First-principles data

We ran r²SCAN on YNiIr2Si2 (Imma) and found that its calculated density is 10.76 g/cm³, its energy relative to competing phases is 24 meV per atom, its cohesive energy is 6.37 eV/atom and its DOS at the Fermi level is 0.31 per eV per atom.
We ran r²SCAN on lithium titanium sulfide (Li4TiS4) (I-42m) and found that its modulus of elasticity in shear is 15 GPa and its Young modulus is 38 GPa.
We ran r²SCAN on the (110) surface plane of Zr-Ga compound Zr2Ga (I4/mcm) and found that its E_surf is 2.0 J m⁻².
We ran r²SCAN on lanthanum thulium oxide (LaTmO3) (Pnma) (remark: 4f moments left out) and found that its magnetic moment per atom is 0.0 Bohr magnetons per atom.
When CaSiO3-walstromite is calculated with HSE06, on the structure from r2SCAN, the high-frequency dielectric constant (HSE06) is 2.72.
We ran r2SCAN+rVV10 on Ge5Te6 (P-3m1) (temperature: 300, grain: 20) and found that its four-phonon contribution to the total scattering rate of heat-carrying phonons at 300 K (BTE, r2SCAN) is 11.8 % and its r2SCAN BTE mean free path Λ50 at 50% thermal conductivity accumulation at 300 K is 10.8 nm.
When AgAlGeSe4 (I-4) is calculated with r²SCAN, the lattice thermal conductivity κa at 300 K from r2SCAN BTE calculations is 2.02 W/(m K), the lattice thermal conductivity along the b axis at 300 K (BTE, r2SCAN) is 2.02 W/(m K), the lattice contribution to the c-axis thermal conductivity at 300 K from Boltzmann transport theory at the r2SCAN level is 2.04 W/(m K), the r2SCAN BTE mean free path Λ50 at 50% thermal conductivity accumulation at 300 K is 63.4 nm, the average lattice thermal conductivity κL at 300 K without isotope scattering (Boltzmann transport equation, r2SCAN) is 2.04 W/(m K) and the four-phonon contribution to the total scattering rate of heat-carrying phonons at 300 K (BTE, r2SCAN) is 15.5 %.
When SbTe (P-3m1) is calculated with r2SCAN+rVV10, the calculated density is 6.39 g/cm³, the energy relative to competing phases is 2 meV per atom, the cohesive energy is 2.76 eV/atom and the DOS at the Fermi level is 0.02 per eV per atom.